First-principles data

At the LAK on r2SCAN geometries level, an O atom (bonded to 1 Ga and 2 Zn; 3.07 Å from the defect) at an O vacancy (charge 0; the missing O was bonded to 1 Ga and 3 Zn; nearest metals Ga at 1.6 Å, Zn at 1.7 Å, Zn at 2.5 Å, Zn at 2.6 Å and Zn at 3.7 Å) in a-InGaZnO₄ at a low density of 5.24 g/cm³ (remark: such values missed their lab check; a learned potential made the glass) shows a quadrupole coupling C_Q of ¹⁷O of 5.02 MHz.